When interstitial O in amorphous In-Ga-Zn oxide (In:Ga:Zn = 1:1:2) (at a site where it rests at charge 0 as a peroxide ion, with O bonded to Ga at 1.93 Å, Zn at 2.04 Å, and O bonded to Ga at 1.89 Å, Zn at 1.97 Å, Fermi level at the conduction band minimum, against ½O2) is calculated with HSE06 (remark: a learned potential made the glass; not checked against measurements, and a related check on crystals missed; a single hole may be bound too weakly; one site in one model), the charged-state formation energy (q = -1) is -0.12 eV.
When W_Ga in beta-Ga₂O₃ (six-fold coordinated Ga site, charge +2, 1 unpaired spin, without free-carrier scattering, 1e20 cm⁻³, directional average) is calculated with HSE06 (partly with r2SCAN force constants) + T-matrix and Boltzmann transport (remark: the same calculation in r2SCAN missed its lab check on dopants that give free carriers; the defect's scattering is probably a little low; leaves out scattering by the defect's spin or reorientation), the κ_lat(200 K) is 19.3 W/m-K, the κ_lat(400 K) is 9.83 W/m-K and the κ_lat(600 K) is 6.75 W/m-K.
We ran PBEsol on (Ca, Ge) co-doped layered hexagonal GaN with 12.5% Ca and 12.5% Ge on the cation sites, layers held flat (unstressed, disorder represented by a single Ga₃₆Ca₆Ge₆N₄₈ quasirandom cell) (remark: the same calculation in HSE06 missed its lab check) and found that its theoretical energy band gap (counting any defect levels) is 0.9 eV.
When Nᵢ in ordered Hf₀.₅Zr₀.₅O₂ [Pc] (net spin moment: 0 μB for charge -1, 1 μB for charge -2) is calculated with HISS + one-dimensional multiphonon theory with HSE06 coupling (remark: one charge is never the lowest (negative U); such values missed their lab check badly, and real capture can be far faster), the direct NMP electron capture cross section, 300 K, charge state -1 is 5.6e-22 cm².
We ran PBEsol on HSE06 geometries on La on Hf's site in HfSiO4 [I41/amd] (charge 0, spin 1/2, about C1 symmetry, nucleus: O with 1 Si at 1.64 Å and 2 Hf at 2.12 to 2.27 Å, 2.7 Å from the atom with the most spin) (remark: the defect's images may have set the spin's place) and found that its isotropic ¹⁷O HFCC is -4.43 MHz, its electron–nuclear dipolar coupling constant T for ¹⁷O (A∥ = A_iso + 2T) is -2.43 MHz, its C_Q(¹⁷O) is 3.06 MHz and its site spin magnetisation (Voronoi-cell integration) is 0.014 electrons.
We ran HSE06-D3(BJ)//r2SCAN+rVV10 on the etch step *OH + *OH → *O + H2O(g) (H2O forming from OH and a neighbouring OH; once the site has reacted with 2 HBr) on clean TiO₂ anatase (101) (periodic slab with a lateral area of 1.16 nm²) and found that its theoretical thin-slab energy gap at the reaction saddle point, taking surface states into account is 2.82 eV, its theoretical E_LUMO − E_HOMO of the reacted thin slab (surface states counted, any gas product removed) is 2.72 eV, its E_HOMO of the reacted slab (E_vac = 0, any gas product removed) is -7.78 eV and its lowest unoccupied energy level of the slab relative to vacuum after the reaction step and removal of any gaseous product is -5.06 eV.
We ran r2SCAN-D4//ωB97X-D3(BJ) on the gas-phase abstraction Cu(P(CH3)3)(acac) + NH2 → Cu(CH3C(O)CHC(CH2)O)(P(CH3)3) + NH3 (acac: acetylacetonate) (remark: the same calculation in ωB97M-V missed its lab check on transition metals' reaction enthalpies) and found that its enthalpy change of the reaction at 298 K is -58.6 kJ/mol.
When HBr-induced splitting of Ga(OH)₂(H₂O)-SbH₂ (GaSb model cluster) at its Ga–Sb bond under aqueous conditions (pathway with the new ligand coordinating to the metal first, 3 additional explicit waters, preformed etchant complex at 1 mol/L) is calculated with r2SCAN-D4/SMD//B3LYP-D4 (remark: this method missed its lab check; includes the metal's uptake of water; the metal may hold too few waters), the Gibbs free energy of the product complex relative to the separated reactants at 25 °C is -22.8 kJ/mol.
When Ru on Ge's site in rutile GeO2 [P42/mnm] (charge 0, spin 1, about D2h symmetry, nucleus: Ge with 6 O at 1.86 to 1.92 Å, 2.91 Å from the atom with the most spin, mean of 2 alike) is calculated with DD-PBE0 on HSE06 geometries (remark: the isotropic part lacks core polarization), the isotropic ⁷³Ge hyperfine constant is 3.05 MHz and the uniaxial part (A∥ − A_iso)/2 of the Ge-73 hyperfine tensor is 0.08 MHz.
We ran HSE06 on C on Si's site next to interstitial K in alpha-quartz SiO2 [P3221] (in its lowest form at each charge) (remark: the supercell may bias an open shell's anisotropy; not checked against measurements) and found that its hydrostatic strain-induced shift in formation energy for charge state q = 0 at ΔV/V = -1.5% is 89 meV, its hydrostatic strain-induced shift in formation energy for charge state q = 0 at ΔV/V = +1.5% is -74 meV, its change in defect formation energy at -2% biaxial strain in the (001) plane for charge state 0 is 331 meV, its change in defect formation energy at +2% biaxial strain in the (001) plane for charge state 0 is -226 meV, its E_form(ε = -1%) − E_form(ε = 0), uniaxial σ ∥ [100], q = 0, lowest-energy orientation is 64 meV and its E_form(ε = +1%) − E_form(ε = 0), uniaxial σ ∥ [100], q = 0, lowest-energy orientation is -80 meV.
We ran r²SCAN on Nbᵢ in Ti₂N [P4₂/mnm] (remark: not checked against measurements; it pushes an atom of Ti off its site) and found that its E_sol(Nb) vs. bulk Nb is 5.67 eV.
When the reaction N-W(NtBu)2(NMe2)* + NH3 + NH3 → N-W(NtBu)2(NH2)* + HNMe2 + NH3 (co-reactant's ligand exchange; following N-H* + W(NtBu)2(NMe2)2 → N-W(NtBu)2(NMe2)* + HNMe2; the grafted W is bonded to one NH of the surface) on β-Si3N4(0001) with 6.0 NH2 and 6.0 NH per nm² (1.50 nm² cell) is calculated with rev-vdW-DF2//r2SCAN+rVV10 (remark: not checked against measurements), the coadsorption energy of the two molecules before reaction (negative when bound) is -0.70 eV, the energy of reaction ΔE_r (reactants and products both separated) is 0.37 eV, the ΔE_rxn (separated reactants → separated products, best site found) is 0.25 eV, the ΔE (separated reactants → adsorbed products, before desorption) is 0.38 eV and the desorption energy of both gaseous products is -0.01 eV.
When SiH3(NEt2) adsorbed on Si(111), with one H on each top Si atom (associative (non-dissociative) adsorption at 0.87 nm⁻²) is calculated with RPBE-D3//r2SCAN+rVV10 (remark: not checked against measurements), the adsorption energy, negative when adsorption is favourable is -0.37 eV.
When the ligand transfer O* + SiF4 → O-SiF3* + F*, which hands F to a top Mg atom (originally bonded to 5 O) on clean MgO(100) (lateral cell area of 1.41 nm²) is calculated with RPBE//r2SCAN+rVV10 (remark: not checked against measurements), the adsorption energy before reaction (negative if bound) is -0.53 eV.
We ran PBEsol ΔSCF on r2SCAN geometries on F on O's site next to Y on La's site in hexagonal La2O3 [P-3m1] (charge +1, on the O site with 6 La at 2.73 Å, atom: Y with 6 O at 2.20 to 2.58 Å and 1 F at 2.86 Å, part of the defect) (remark: such values missed their lab check, which had only other elements) and found that its Y 3d core-level binding energy shift relative to substitutional Y on the La site in charge state 0 is 0.10 eV.
We ran PBEsol at r2SCAN's lattice on C on As's site next to interstitial Li in zinc-blende GaAs [F-43m] (charge 0, C3v symmetry) and found that its bond length r(Li–C) at the defect centre (64-site cell, one-point Brillouin-zone sampling) is 2.249 angstrom and its average distance between the defect C and its 4 neighbouring Ga atoms in a supercell of 64 lattice sites sampled at a single k-point is 2.087 angstrom.
We ran HSE06-D3(BJ)//r2SCAN+rVV10 on the etch step (*Ge)(*Si)GeF2 + HF(g) + H2O(g) → (*Si)GeF3 + *GeH + H2O(g) (HF breaking the Ge-Ge back bond, with H2O as the proton's relay; once the site has reacted with 1 HF) on hydrogen-passivated Si₀.₅Ge₀.₅(100)-2×1 surface with a single H bonded to every dimer atom (Ge site (starting bonds F 1.75, F 1.77, Si 2.39, Ge 2.42 Å) whose 2.42 Å bond is broken, cell area 1.22 nm²) (remark: its k-points omit Γ, so the gap may be too wide; one random arrangement of the alloy) and found that its lowest unoccupied energy level of the slab relative to vacuum after the reaction step and removal of any gaseous product is -3.67 eV.
When perovskite (CaTiO₃)_8 containing 4 Ca-site Bi and 4 Ti-site Sc (single quasirandom configuration, fully relaxed at zero pressure) is calculated with r2SCAN+rVV10 (remark: not checked against measurements; the perovskite cell's tilts and polarity may come from its cation order), the total energy minus the combined energy of 0.5 CaTiO₃ and 0.5 BiScO₃, each in the perovskite structure is 108.2 meV per formula unit.
We ran HSE06 ΔSCF on r2SCAN+rVV10 geometries on a surface Ga atom (bonded to 3 N, and to S of the adsorbate; 0.1 Å below the adsorbate-free surface's top heavy atom) beside intact adsorbed EtSH on clean GaN(101̄0) (coverage = 1.01/nm2) (remark: its lab check passed, but had no case like this; its calibration, in a metal, may not carry over; at best metastable, as a reacted form is lower) and found that its Ga 2p3/2 binding energy (referenced to the vacuum level of the adsorbate-free surface, calibrated to one measured line) is 1121.94 eV.
When the •Ge≡Ge3 defect near the Al₂O₃/Ge(001) interface (0.6 Å into the Ge from interface 2, the lower (001) face of Ge against Al2O3, total charge 0, reaction: among the atoms of Ge• + HCl, a step that breaks O-Al, Al-Cl, O-H and Al-Cl and forms Ge-Cl, Ge-H and Al-O) is calculated with HISS (remark: one path at one site in one model; a more direct path may be much lower; not checked against measurements), the activation barrier in the forward direction is 2.96 eV and the reverse energy barrier is 0.79 eV.
We ran rev-vdW-DF2 on Si-terminated Mo₃Si(110) with one Mo atom 0.6 Å below the surface replaced by Sc and found that its Δz of Sc from the topmost clean-surface atoms (positive outward) is -0.22 angstrom, its Sc offset from the lattice site is 0.35 angstrom, its shortest Sc–Si distance is 2.66 angstrom, its shortest Sc–Mo distance is 2.79 angstrom, its q_Bader(Sc) is 1.38 e and its maximum host-atom displacement is 0.12 angstrom.
When an As vacancy near the pseudomorphic In₀.₅Ga₀.₅P/GaAs(001) interface (in GaAs, 2.1 Å from interface 1, bonded to 4 Ga atoms) is calculated with HSE06 (remark: one site in one model; the defect moves or rebonds away from this site; includes a wider rearrangement of the stack; not converged with the cell's size; this method missed its lab check), the effective correlation energy U (negative for negative-U behavior), charge state -2 is -0.49 eV.
When gaseous B(OiPr)2 (name: diisopropoxoboron) is calculated with binary-encounter-Bethe (BEB) theory on G0W0 levels//ωB97X-D3(BJ) (remark: not checked against measurements), the Maxwellian-averaged ionization rate coefficient at an electron temperature of 2 eV is 4.9e-16 m³/s, the Maxwellian-averaged ionization rate coefficient at an electron temperature of 3 eV is 3.8e-15 m³/s, the Maxwellian-averaged ionization rate coefficient at an electron temperature of 5 eV is 2.6e-14 m³/s and the Maxwellian-averaged ionization rate coefficient at an electron temperature of 10 eV is 1.4e-13 m³/s.
We ran binary-encounter-Bethe (BEB) theory on G0W0 levels//ωB97X-D3(BJ) on gaseous HfBr2 (name: hafnium dibromide) (remark: not checked against measurements; spin-contaminated) and found that its total ionisation cross section σ_ion for 50 eV electrons is 13.9 Å², its total ionisation cross section σ_ion for 70 eV electrons is 13.8 Å², its total ionisation cross section σ_ion for 100 eV electrons is 12.8 Å², its total ionisation cross section σ_ion for 200 eV electrons is 9.46 Å², its total ionisation cross section σ_ion for 500 eV electrons is 5.28 Å² and its total ionisation cross section σ_ion for 1000 eV electrons is 3.14 Å².